DFT results

With DFT (r2SCAN), we obtain for monoclinic RhCuAl$_{2}$ [P2/m] (remark: doubtful: it includes the strain energy of another functional's geometry) a formation energy of -0.5 eV/atom.
With rSCAN, we obtain for a two-dimensional (2D) nanosheet of NbWS$_{4}$ a density of electronic states g(E) within roughly 0.2 eV on either side of the Fermi level of 0.406 states/eV per atom.